Simulation summary

| crystal | space group | theory | static dielectric constant | experiment |
|---|---|---|---|---|
| monoclinic Ta₂FeZn₂O₈ | C2/c | r²SCAN+U and HSE06 | 17 | - |
| CaTcO3 | Pnma | r²SCAN and HSE06 | 21 | - |
| cubic Y₃LaO₆ | Ia3̄ | r2SCAN meta-GGA | 15 | - |
| monoclinic TiZnAs₂O₆ | Cm | r2SCAN meta-GGA | 11 | - |
| cubic BiCs₃ | Fm3̄m | r²SCAN and r²SCAN+rVV10 | 16 | - |
| hexagonal BaNaP | P6̄2m | r²SCAN and r²SCAN+rVV10 | 18 | - |
| Rb2Si2S5 | C2/c | r²SCAN and r²SCAN+rVV10 | 6 | - |
| tetragonal NaS₂ | I4̄2d | r2SCAN meta-GGA | 8 | - |
| Sr2MnWO6 | P21/c | r²SCAN+U and HSE06 | 26 | - |
| monoclinic GdNO₅H₂ | P2₁ | r²SCAN+rVV10 and HSE06 | 8 | - |
| LiGaO2 | Pna21 | r2SCAN meta-GGA | 7 | static permittivity = 8.5 (for longitudinal-wave transducer element) |
| rhombohedral NbCsF₆ | R3̄ | r2SCAN meta-GGA | 6 | - |